Calculated properties

Sn₄Pb₂SeTe₅ (space group P3m1) was studied in r²SCAN (remark: doubtful), where its mean electron effective mass equals 0.13 electron masses.
BaAg2Si2 (space group I4/mmm) was studied in PET-OMat-S (machine-learned potential), where its volume equals 22.1 Å³ per atom.
Pb₂Cd₂S₃Te (space group Pm) was studied in vdW-DF3-opt1, where its formation energy equals -0.49 eV per atom.
Zr₂Sn₃S₇Se₃ (space group P3m1) was studied in MACE-MPA-0+D3(BJ) (machine-learned potential), where its lowest optical phonon at the zone centre (negative if imaginary) equals 13.39 cm⁻¹.
Within mTASK, RbBeAs (space group P-6m2) is found to have a mean electron effective mass of 0.48 electron masses.
Within r2SCAN+SOC, Na₂AgTlBr₅Cl (space group P1) is found to have a volume of 28.8 Å³ per atom.
Within r²SCAN, YAgAs (space group P6₃/mmc) (cell parameters taken from YPdAs) is found to have a resistivity at 300 K of 64.2 μΩ cm.
Within PET-OMat-S (machine-learned potential), Ca₂ScS₃ (space group P-3m1) is found to have a formation energy of -2.03 eV per atom.
Mg₄Mn₄Sn₃Ge (space group I4mm) was studied in PET-OMat-S (machine-learned potential), where its bulk modulus equals 46 GPa.
Within optB88-vdW, ZnPd₂In (space group Fm-3m) is found to have a density of states within about 0.2 eV of the Fermi level of 0.369 states/eV per atom and a mean Fermi velocity of 9.886 10⁵ m/s.
Within r²SCAN, Ba3CdO4 (space group Cmmm) (remark: doubtful) is found to have a hole mass (harmonic mean over directions) of 0.881 m_e.
In₅N₂P₂As (space group R3m) was studied in optB88-vdW, where its calculated band gap equals 0.00 eV.